Simulation summary

Calculations on interstitial F next to interstitial O in zinc-blende SiGe (F-43m) (an ordered alloy, charge 0, spin 1/2, about Cs symmetry, nucleus: F with 1 Si at 1.69 Å, part of the defect, 4.48 Å from the atom with the most spin) with PBEsol on HSE06 geometries (remark: this charge is never the stable one; sensitive to the k-mesh; in a test radical the isotropic part was over 25% off the all-electron value) yield a ¹⁹F isotropic hyperfine interaction A_iso of 8.62 MHz and an anisotropic hf coupling A_aniso of ¹⁹F (A∥ = A_iso + 2A_aniso) of 12.4 MHz.
Calculations on the Nb–F complex (Nb_{Hf}–F_{O}) in m-hafnium oxide (charge 0, spin 1, on the O site with 3 Hf at a mean 2.08 Å, about C1 symmetry, nucleus: F with 2 Hf at 2.12 to 2.23 Å and 1 Nb at 2.22 Å, part of the defect, 2.22 Å from the atom with the most spin) with DD-PBE0 on HSE06 geometries yield a ¹⁹F isotropic hyperfine interaction A_iso of -0.83 MHz, an anisotropic hf coupling A_aniso of ¹⁹F (A∥ = A_iso + 2A_aniso) of 10.7 MHz and a Voronoi spin population of the atom of 0.059 electrons.
With r²SCAN on HSE06 geometries, we obtain for the F–Al complex (F_{i}–Al_{Ga}) in gallium nitride (charge 0, spin 1/2, about Cs symmetry, nucleus: F with 1 Al at 1.72 Å, part of the defect, 2.1 Å from the atom with the most spin) (remark: this charge is never the stable one; in a test radical the isotropic part was over 25% off the all-electron value) a ¹⁹F isotropic hyperfine interaction A_iso of 426 MHz and an anisotropic hf coupling A_aniso of ¹⁹F (A∥ = A_iso + 2A_aniso) of 159 MHz.
With PBEsol on HSE06 geometries, we obtain for the Ge–F complex (Ge_{Al}–F_{O}) in α-alumina (charge +1, spin 1/2, about C1 symmetry, nucleus: F with 3 Al at 1.82 to 2.12 Å, part of the defect, 2.3 Å from the atom with the most spin) (remark: this charge is never the stable one; in a test radical the isotropic part was over 25% off the all-electron value) a ¹⁹F isotropic hyperfine interaction A_iso of 795 MHz and an anisotropic hf coupling A_aniso of ¹⁹F (A∥ = A_iso + 2A_aniso) of 103 MHz.